compound & method & result \\
\hline
Σ = 13 (320) boundary in molybdenum with two atoms missing (one from the expanded site, one from the compressed site) & LDA (VASP, on a learned potential's structure, grain ang: 13, mesh ang: 16, relaxed ang: 9) & energy of segregation per defect -1.67 eV; boundary energy γ 2.935 J/m² \\
O2 on Re(0001), with oxygen at 1/4 ML & r2SCAN (VASP, free layers: 3, k points: 12, layers: 6, spin orbit: False) & energy barrier for O2 dissociation 0.00 eV; reaction energy for dissociative O2 adsorption -6.99 eV \\
P migration along Si³⁺–O–Si⁴⁺ in a-SiO2 with an O vacancy (across bridge 4, Si–O–Si angle 119°, charge state +1) & r2SCAN (VASP, relaxed, arrangements: 3) & energy after the jump minus energy before 0.500 eV \\
Al_Ge at the a-Ti0.50(Si,Ge)0.50/Si0.5Ge0.5 contact (plane 3, site 3, 2 Ge + 2 Si neighbours, sample 10) & HSE06 + SOC & segregation energy relative to the bulk -0.57 eV; electron Schottky barrier shift ΔφBn 0.350 eV \\
Si hopping along O-Si⁴⁺-O at a Si(001)/SiO2 interface, model A (around 18: Si-O-Si 144° and 154°) at +0.7% strain & HSE06 & E_form vs. the atom in crystalline Si 2.84 eV; energy after the jump minus energy before 1.36 eV; migration barrier Em 2.01 eV \\
a (20-21) grain boundary in Ru with C in hole 1 & r2SCAN & grain-boundary free volume 0.301 Å; specific GB resistivity γ 0.562 fΩ m² \\
oxygen on Cu(111) at +7.5% strain & BEEF-vdW (VASP, free layers: 2, k points: 12, layers: 4) & adsorption energy E_ads of O at 1/4 monolayer -1.74 eV; differential O adsorption energy from 1/4 to 1/2 ML -0.7 eV \\
Sb for Si in plane 1 (site 4, with 4 Ti and 3 Si as neighbours) at a contact of amorphous Ti0.50Si0.50 on Si, sample 1 & r2SCAN & volume expansion caused by the dopant 10.3 Å3; residual energy (dopant removed) 0.00072 eV; unrecovered volume change after removing the dopant (magnitude) 0.0072 Å3 \\
arsenic dopant replacing silicon at film site 11, next to 8 Ti and 1 Si atoms, in sample 14 of an amorphous Ti0.50Si0.50 contact to silicon & HSE06 + SOC & segregation energy relative to the bulk -1.01 eV; electron Schottky barrier shift ΔφBn -0.029 eV \\
substitutional B on Si site 1 of plane 2, with 4 Si nearest neighbors, in sample 23 of an amorphous Ti0.50Si0.50 contact to Si & r2SCAN (our DFT code, on VASP's structure, k points: 4) & segregation energy relative to the bulk -0.68 eV; electron Schottky barrier shift ΔφBn 0.170 eV \\
Cu Σ5(310) grain boundary (structure 2) with C at interstitial site 2 and S substituted at the tight site & PET-MAD (a learned potential, grain ang: 15, relaxed ang: 11) & energy of segregation per defect -0.46 eV; boundary energy γ 0.56 J/m²; grain-boundary free volume 1.27 Å \\
sample 2 of Si0.5Ge0.5 contacted by amorphous Ti0.33(Si,Ge)0.67 with the Si atom at site 1 of plane 2 (adjacent to 2 Ge and 2 Si) replaced by B & r2SCAN & volume expansion caused by the dopant -10.7 Å3; residual energy (dopant removed) -0.0010 eV; unrecovered volume change after removing the dopant (magnitude) 0.18 Å3 \\
Σ5(310) W GB with Cl_i at site 1 & r2SCAN (CP2K, on a learned potential's structure, mesh ang: 28, transmission mesh ang: 130) & specific GB resistivity γ 1.856 fΩ m² \\
O/Fe/Co/Fe(110) at +3% strain & RPA (GPAW) & adsorption energy E_ads of O at 1/4 monolayer -2.81 eV \\
As jump along the O-Si⁴⁺-O unit at site 14, with Si-O-Si angles of 139° and 118°, in model A of the Si(111)/SiO2 interface strained by +0.1% & HSE06 (VASP, on relaxed structures) & E_form vs. the atom in crystalline Si 1.66 eV \\
sample 6 of Si0.5Ge0.5 contacted by amorphous Ti0.50(Si,Ge)0.50 with the Si atom at site 1 of plane 3 (adjacent to 2 Ge and 2 Si) replaced by P & HSE06 + SOC & segregation energy relative to the bulk -1.02 eV; electron Schottky barrier shift ΔφBn -0.470 eV \\